Simulation summary

With vdW-DF-cx, we obtain for CaPbZn2O2S2 in P3m1 (on the lattice of SrPbZn2O2S2) a calculated band gap of 2.26 eV.

With RPA@r2SCAN, we obtain for tetragonal Ni$_2$WSi$_2$ in I4/mmm, no. 139 a formation energy per atom of -0.11 eV atom⁻¹.

Calculations on GdOH in R-3m (+3% biaxial strain in the (0001) plane) with DFT-PBEsol yield a total magnetic moment per atom of 2.33 μ_B/atom.

Calculations on rhombohedral ZnSiN$_2$ in R3m, no. 160 with PBEsol+D3(BJ) yield a V/N of 10.3 Å3/atom.